First-principles data

compound	symmetry	case	functional	remark	ΔE$_{sub}$ [eV]
face-centered cubic platinum	-	substitutional Pd atom, 1 in every 27 substituted	LDA	doubtful: it includes the strain energy of another functional's geometry	-0.09
ordered Sn$_{0.2}$Si$_{0.8}$C	R3m	In dopant on a Si site (site 3 of 4), 1 in every 16 substituted	PET-OMat-S (machine-learned potential)	-	3.50